Relaxed structures from a DFT study of these cases:
- interstitial S in CoSi (P213)
- off-center S on Co's site in CoSi (P213)
- S on Si's site in CoSi (P213)

They can include metastable forms and reference structures, such as a clean host or a free molecule. Learned potentials proposed many of the starting structures, and made any amorphous part.

A periodic cell (Co108SSi108), relaxed in r2SCAN:
217
Lattice="13.1487 0 0 0 13.1487 0 0 0 13.1487" pbc="T T T"
Co 9.391 0.642 0.643
Co 0.644 5.042 0.643
Co 9.406 5.024 0.641
Co 5.026 9.408 0.645
Co 9.396 9.393 0.643
Co 5.068 0.62 0.665
Si 1.531 2.935 0.75
Si 5.879 2.881 0.678
Si 10.266 2.881 0.684
Co 5.05 5.05 0.657
Si 1.509 7.251 0.696
Si 5.898 7.268 0.69
Si 10.266 7.254 0.689
Co 0.634 9.362 0.659
Si 5.911 11.628 0.698
Si 10.254 11.627 0.696
Si 1.477 11.535 0.763
Co 0.443 0.539 1.003
Si 7.263 0.687 1.518
Si 2.887 5.086 1.522
Si 7.268 5.07 1.512
Si 11.641 5.069 1.515
Si 2.89 9.429 1.52
Si 7.26 9.447 1.511
Si 11.623 9.419 1.51
Co 3.719 11.621 1.528
Si 2.954 0.714 1.614
Si 11.502 0.729 1.578
Co 8.127 2.833 1.555
Co 12.501 2.845 1.575
Co 3.768 2.874 1.618
Co 3.753 7.215 1.558
Co 8.128 7.213 1.557
Co 12.502 7.206 1.561
Co 12.466 11.531 1.577
Co 8.125 11.59 1.561
Co 10.314 3.746 2.834
Co 5.941 3.754 2.838
Co 1.553 8.118 2.84
Co 5.934 8.132 2.832
Co 10.308 8.119 2.837
Co 5.932 12.504 2.834
Si 5.091 1.518 2.902
Si 9.427 1.513 2.9
Co 1.55 3.774 2.875
Si 0.683 5.899 2.89
Si 5.075 5.897 2.888
Si 9.448 5.889 2.879
Si 0.673 10.247 2.9
Si 5.062 10.278 2.871
Si 9.443 10.261 2.883
Co 1.571 12.484 2.877
Co 10.29 12.492 2.859
Si 0.69 1.557 2.982
Si 3.701 3.717 3.73
Si 8.078 3.703 3.7
Si 12.454 3.714 3.712
Co 7.216 5.938 3.747
Co 11.59 5.938 3.747
Si 3.702 8.08 3.701
Si 8.076 8.081 3.699
Si 12.456 8.077 3.703
Co 2.836 10.314 3.74
Co 7.208 10.316 3.743
Co 11.586 10.31 3.75
Si 3.712 12.45 3.719
Si 8.072 12.458 3.707
Si 12.459 12.471 3.687
Co 2.85 1.558 3.786
Co 7.218 1.553 3.753
Co 11.57 1.575 3.778
Co 2.835 5.944 3.756
Co 0.631 0.632 5.043
Co 5.031 0.638 5.03
Co 9.398 0.634 5.031
Co 0.637 5.029 5.034
Co 5.029 5.032 5.03
Co 9.4 5.027 5.021
Co 0.639 9.395 5.026
Co 5.024 9.406 5.016
Co 9.402 9.402 5.024
Si 1.514 2.886 5.091
Si 5.895 2.885 5.072
Si 10.258 2.883 5.075
Si 1.506 7.258 5.071
Si 5.891 7.264 5.067
Si 10.266 7.261 5.068
Si 1.505 11.631 5.071
Si 5.893 11.638 5.068
Si 10.271 11.637 5.077
Si 2.887 0.682 5.898
Si 7.262 0.685 5.891
Si 11.637 0.681 5.896
Co 3.753 2.838 5.943
Co 8.121 2.834 5.934
Co 12.508 2.834 5.937
Si 2.881 5.074 5.895
Si 7.26 5.074 5.888
Si 11.633 5.077 5.884
Co 3.748 7.212 5.935
Co 8.123 7.218 5.931
Co 12.506 7.214 5.93
Si 2.882 9.442 5.881
Si 7.259 9.449 5.884
Si 11.637 9.449 5.887
Co 3.75 11.587 5.934
Co 8.127 11.592 5.936
Co 12.507 11.594 5.935
Si 5.082 1.508 7.249
Co 5.938 3.75 7.211
Co 1.556 3.751 7.216
Co 10.301 3.751 7.198
Co 1.557 8.118 7.207
Co 5.938 8.124 7.211
Co 10.313 8.128 7.209
Si 0.678 10.249 7.236
Co 1.55 12.506 7.2
Co 5.947 12.506 7.205
Co 10.316 12.508 7.214
Si 0.683 1.509 7.258
Si 9.448 1.505 7.252
Si 0.686 5.897 7.256
Si 5.071 5.892 7.26
Si 9.444 5.897 7.252
Si 5.079 10.265 7.252
Si 9.451 10.27 7.257
Si 12.455 3.737 8.026
Co 2.835 1.548 8.107
Co 11.592 1.547 8.114
Co 7.225 1.555 8.119
Si 3.707 3.7 8.079
Si 8.075 3.707 8.072
Co 2.832 5.934 8.124
Co 7.212 5.94 8.122
Co 11.589 5.95 8.109
Si 3.703 8.072 8.079
Si 8.08 8.08 8.074
Si 12.457 8.074 8.067
Co 2.848 10.29 8.098
Co 7.221 10.312 8.117
Co 11.595 10.315 8.123
Si 3.714 12.453 8.063
Si 8.086 12.459 8.074
Si 12.459 12.465 8.074
Si 1.463 11.571 9.311
Co 0.669 0.641 9.408
Co 5.066 0.641 9.374
Co 9.408 0.635 9.397
Si 1.533 2.903 9.436
Si 5.904 2.887 9.434
Si 10.217 2.885 9.412
Co 0.644 5.035 9.401
Co 5.025 5.026 9.403
Co 9.39 5.039 9.398
Si 1.51 7.253 9.446
Si 5.891 7.262 9.446
Si 10.263 7.265 9.442
Co 0.616 9.37 9.379
Co 5.03 9.399 9.395
Co 9.402 9.402 9.399
Si 5.921 11.639 9.432
Si 10.271 11.633 9.449
Si 2.941 0.66 10.214
Si 11.627 0.659 10.246
Co 12.36 2.98 10.169
Si 7.283 0.678 10.263
Co 3.766 2.839 10.303
Co 8.128 2.832 10.314
Si 2.875 5.074 10.267
Si 7.266 5.082 10.265
Si 11.603 5.123 10.264
Co 3.746 7.213 10.316
Co 8.126 7.219 10.315
Co 12.506 7.212 10.317
Si 7.263 9.445 10.264
Si 11.626 9.436 10.262
Si 2.869 9.461 10.267
Co 3.809 11.572 10.275
Co 8.135 11.587 10.311
Co 12.495 11.574 10.31
Si 0.409 1.782 11.367
Co 1.652 12.145 11.4
Si 5.173 1.502 11.592
Si 9.45 1.508 11.639
Co 1.55 3.741 11.626
Co 10.305 3.748 11.601
Co 5.97 3.77 11.574
Si 0.682 5.89 11.64
Si 5.091 5.913 11.636
Si 9.443 5.892 11.643
Co 1.559 8.106 11.588
Co 5.945 8.122 11.596
Co 10.311 8.115 11.594
Si 0.634 10.167 11.647
Si 5.093 10.249 11.63
Si 9.441 10.258 11.641
Co 5.978 12.49 11.591
Co 10.299 12.506 11.601
Si 3.769 3.838 12.42
Si 3.805 12.386 12.435
S 1.571 0.62 12.528
Co 11.599 1.522 12.507
Co 7.235 1.56 12.516
Si 8.087 3.703 12.467
Si 12.437 3.713 12.49
Co 2.834 5.949 12.507
Co 7.222 5.942 12.515
Co 11.589 5.933 12.513
Si 3.709 8.077 12.462
Si 8.083 8.078 12.464
Si 12.454 8.057 12.471
Co 2.856 10.272 12.528
Co 7.222 10.309 12.511
Co 11.566 10.274 12.508
Si 12.405 12.399 12.488
Si 8.089 12.453 12.467
Co 3.195 1.748 12.61
